DFT results

vdW-DF-C09 run on rhombohedral BiBa2SbO6 finished: heat of formation = -2.34 eV atom⁻¹
PET-OMAD-S (machine-learned potential) run on monoclinic Mg4Be2Te3Se2S [Cm, no. 8] finished: heat of formation = -0.82 eV atom⁻¹
PBEsol run on orthorhombic AlNi6Ti5 [Immm, no. 71] finished: heat of formation = -0.44 eV atom⁻¹
r2SCAN run on hexagonal Zr6TeSe5 [P-62m, no. 189] finished: heat of formation = -1.35 eV atom⁻¹
rVV10 run on monoclinic V2ZrHf2Se10 [C2/m, no. 12] finished: heat of formation = -0.98 eV atom⁻¹
SCAN run on orthorhombic Sn2BaO3 [Pca21, no. 29] (remark: doubtful: it includes the strain energy of another functional's geometry) finished: heat of formation = -1.97 eV atom⁻¹
SOGGA run on orthorhombic GaIn3Zn4Zr8 [Immm, no. 71] (remark: doubtful: it includes the strain energy of another functional's geometry) finished: heat of formation = -0.36 eV atom⁻¹
r2SCAN+rVV10 run on trigonal Cu2YLiP2 [P-3m1, no. 164] finished: heat of formation = -0.92 eV atom⁻¹
rev-vdW-DF2 run on orthorhombic W2Nb4Si3Ge [Amm2, no. 38] (remark: doubtful: it includes the strain energy of another functional's geometry) finished: heat of formation = -0.35 eV atom⁻¹
HSE06 run on orthorhombic Sn2In3Au3 [Pmm2, no. 25] (remark: doubtful: it includes the strain energy of another functional's geometry) finished: heat of formation = 0.01 eV atom⁻¹
PBEsol run on CoPt3 [Pm-3m] finished: heat of formation = -0.05 eV atom⁻¹
r2SCAN run on Zr2Sn2FeNi [P4212] (remark: doubtful: it includes the strain energy of another functional's geometry) finished: heat of formation = -0.30 eV atom⁻¹